Relaxed structures from a DFT study of the aqueous cleavage of the Si-H bond of SiH(GeH3)2-H (a cluster model of SiGe) by HF2⁻ with NH4⁺; 3 further explicit waters, its parts already together

They can include metastable forms and fragments. Learned potentials proposed many of the starting structures.

The reactants' complex (2 F, 2 Ge, 19 H, 1 N, 3 O and 1 Si atoms, singlet), relaxed in B3LYP-D4 in a continuum of water:
28
pbc="F F F"
Ge 1.006 2.772 -1.412
Si 0.396 0.486 -1.754
Ge 2.262 -0.948 -1.348
H -0.082 0.301 -3.152
F -2.282 -1.881 0.733
F -3.307 0.181 0.679
N 0.16 -1.653 1.891
O -1.668 2.255 1.297
O 0.676 1.082 2.099
O -1.27 -3.076 -1.468
H -0.243 3.669 -1.264
H 1.841 3.3 -2.597
H 1.852 2.923 -0.131
H -0.712 0.123 -0.839
H 2.834 -0.695 0.062
H 1.863 -2.438 -1.437
H 3.386 -0.693 -2.374
H -0.31 -2.965 -1.388
H -2.835 -0.773 0.696
H -0.787 -1.766 1.453
H 0.156 -2.062 2.831
H 0.861 -2.138 1.322
H -1.54 2.78 0.492
H 0.4 -0.631 1.952
H -0.141 1.542 1.778
H 1.388 1.406 1.527
H -1.639 -2.62 -0.677
H -2.266 1.521 1.03

The products' complex (2 F, 2 Ge, 19 H, 1 N, 3 O and 1 Si atoms, singlet), relaxed in B3LYP-D4 in a continuum of water:
28
pbc="F F F"
Ge -1.138 -1.268 -1.156
Si -0.063 -1.414 0.986
Ge 1.497 0.209 1.823
H -3.742 -3.187 1.817
F -1.461 -0.482 1.695
F 1.319 -2.358 0.301
N -1.822 2.092 0.791
O 0.484 2.748 -0.636
O 1.429 0.987 -2.5
O 2.786 -1.259 -1.678
H -0.288 -1.778 -2.344
H -2.443 -2.106 -1.161
H -1.574 0.176 -1.502
H -0.407 -2.562 1.862
H 2.504 0.687 0.752
H 2.357 -0.407 2.959
H 0.836 1.477 2.417
H 3.638 -1.009 -1.289
H -3.537 -2.988 1.112
H -1.742 1.13 1.183
H -2.643 2.145 0.18
H -0.955 2.32 0.238
H 0.826 2.073 -1.277
H -1.931 2.768 1.554
H 0.68 0.643 -3.01
H 1.907 0.18 -2.183
H 2.286 -1.68 -0.942
H 1.199 2.861 0.009

An intermediate (2 F, 2 Ge, 19 H, 1 N, 3 O and 1 Si atoms, singlet), relaxed in B3LYP-D4 in a continuum of water:
28
pbc="F F F"
Ge 1.044 -1.442 -2.191
Si -0.754 0.099 -1.829
Ge 0.803 2.085 -2.144
H -1.079 0.614 -0.474
F -1.932 -1.3 -1.51
F -2.614 -0.679 2.392
N -1.038 1.577 2.219
O -1.627 -2.237 0.92
O 0.975 -1.977 1.442
O 1.539 0.735 1.358
H 1.455 -1.424 -3.686
H 2.312 -1.036 -1.402
H 0.746 -2.92 -1.831
H -1.597 0.509 -2.984
H 0.139 3.506 -2.068
H 1.688 2.21 -3.432
H 1.902 2.211 -1.018
H -2.169 -1.406 1.705
H -0.997 2.065 3.12
H -1.651 0.734 2.302
H -1.429 2.211 1.514
H -0.076 1.291 1.927
H -0.64 -2.174 1.077
H -1.773 -1.927 -0.013
H 1.539 -2.447 0.809
H 1.226 -1.027 1.353
H 1.735 1.165 0.504
H 2.273 0.984 1.941
